DFT-r2SCAN gives scandium-site hafnium (site 1 of 2) in MgSc2SnN4 (Pmm2) (1 out of 8) a cell length a of 3.718 Å, a cell length b of 4.540 Å, a lattice parameter c of 6.386 Å, an average of the 5 shortest interatomic distances from the doping site of 2.149 Å and a per-atom volume change ΔV/V0 of 1.386 %. DFT-r2SCAN gives CdZnSe2 (R3m) a cell length a of 4.157 Å, a lattice parameter c of 41.25 Å, a calculated density of 5.418 g/cm3, an average distance from each atom to its closest neighbor of 2.519 Å and a minimum atomic pair distance r_min of 2.442 Å.